r2SCAN+rVV10 predicts that tetragonal Cd₂BiBr (I4̄2d) (spin-unpolarized) has a mass density of 5.98 g/cm³, a cohesive energy of the solid of 1.93 eV atom⁻¹ and a density of states at the Fermi level of 0.007 per eV per atom.
HSE06 hybrid DFT predicts that monoclinic K₆PbMgSc₄S₁₂ (P2/m) has a mass density of 3.04 g/cm³ and a signed distance to the hull of all other phases (positive above) of 53 meV per atom.
r2SCAN+U+rVV10 gives monoclinic Cr₂OCl₄ (C2/m) a mass density of 3.21 g/cm³.
r2SCAN+rVV10 predicts that monoclinic Al₂HfTe₅ (C2/m) has a mass density of 5.55 g/cm³, a signed distance to the hull of all other phases (positive above) of 29 meV per atom, a cohesive energy of the solid of 4.00 eV atom⁻¹ and a density of states at the Fermi level of 0.15 per eV per atom.
r2SCAN meta-GGA gives orthorhombic Ti₂NiGe₂ (Pmn2₁) a mass density of 6.46 g/cm³, a signed distance to the hull of all other phases (positive above) of 81 meV per atom, a cohesive energy of the solid of 4.99 eV atom⁻¹ and a density of states at the Fermi level of 0.21 per eV per atom.
r2SCAN+U predicts that Ti5O8 (P1) has a mass density of 3.91 g/cm³ and a signed distance to the hull of all other phases (positive above) of 126 meV per atom.
r2SCAN+U predicts that NiCo3F12 (C2/c) has a mass density of 4.15 g/cm³ and a signed distance to the hull of all other phases (positive above) of 8 meV per atom.
r2SCAN meta-GGA gives cubic ordered BaSn₀.₅Ge₀.₅O₃ (Fm3̄m) a mass density of 7.20 g/cm³, a signed distance to the hull of all other phases (positive above) of 84 meV per atom and a cohesive energy of the solid of 5.22 eV atom⁻¹.